DFT results

1. OH-terminated amorphous SiO2 (4.1 OH nm⁻²), Mo(CO)6 adsorbed on a full inhibitor layer of butanoic acid (bound by nPrCOOH + OH* → C4H7O2* + H2O; 3.4 per nm²), cell footprint 1.45 nm²: transition-state theory on optB88-vdW//r2SCAN+rVV10 (remark: not checked against measurements; one patch of a glass that a learned potential made; the slab has a lower form; with estimated vibrations) Ea(molecular desorption, 250 °C) in the Arrhenius rate law 0.63 eV, log10 of the rate constant for non-dissociative desorption in s⁻¹ at 150 °C 8.9, log10 of the rate constant for non-dissociative desorption in s⁻¹ at 250 °C 10.4, log10 of the rate constant for non-dissociative desorption in s⁻¹ at 350 °C 11.3